r2SCAN meta-GGA predicts that antiperovskite Mg3NBi has a volume of 16.9 Å³/atom.
HSE06+D3(BJ) gives Hf2Sn3S4Se6 (space group P3m1) a calculated band gap of 1.01 eV.
r2SCAN meta-GGA gives SnGe2O6 (space group P-31m, trigonal) a formation energy of -1.81 eV/atom.
DFT-LDA predicts that SrBaTe2 (space group R-3m, rhombohedral) has a calculated band gap of 1.54 eV.
DFT (PBEsol) predicts that InMgNO (space group Pmc21, orthorhombic) has a lowest optical phonon at the zone centre (negative if imaginary) of 76.72 cm⁻¹.
vdW-DF-cx predicts that NiLuAs (space group P63/mmc, hexagonal) has a formation energy of -0.97 eV/atom.
rev-vdW-DF2 gives InCuZnZr (space group F-43m, cubic) a volume of 17.4 Å³/atom.
r2SCAN+D3(BJ) predicts that MgBiSbF12 (space group P1) (-1.5% biaxial strain in the (001) plane) has a volume of 13.0 Å³/atom.
DFT (PBEsol) gives Tl2SnTe (space group I-42d) a lowest optical phonon at the zone centre (negative if imaginary) of 14.35 cm⁻¹.
DFT (PBEsol) gives Zn2Ru3Si (space group Cmmm, orthorhombic) a density of states within about 0.2 eV of the Fermi level of 0.961 states/eV per atom, a shear modulus (Hill average) of 87.79 GPa, a Young's modulus (Hill average) of 232.9 GPa, a Poisson's ratio (Hill average) of 0.327, a longitudinal speed of sound in a polycrystal of 5.866 km/s and a transverse speed of sound in a polycrystal of 2.977 km/s.
OFR2 gives Ga3PtSc2 (space group P3m1, trigonal) a volume of 17.6 Å³/atom.
DFT (PBEsol) predicts that Sr4BrCl7 (space group Pm, monoclinic) has a volume of 30.0 Å³/atom.